At the DD-PBE0 on HSE06 geometries level, a pair made of a C vacancy and a Si vacancy (V_C–V_Si) in 4H-carborundum in P6₃mc, #186 (4H polytype, charge 0, spin 1, on the hexagonal site of Si and the quasi-cubic site of C, about Cs symmetry, nucleus: C with 4 Si at 1.88 to 1.91 Å, 2.97 Å from the atom with the most spin, mean of 2 alike) (remark: the ground state is unsure) shows a ¹³C isotropic hyperfine parameter a_iso of 6.27 MHz, a dipolar part of the ¹³C hyperfine interaction, (A∥ − A_iso)/2 of 1.59 MHz and a net unpaired spin inside the atomic Voronoi polyhedron of 0.029 electrons.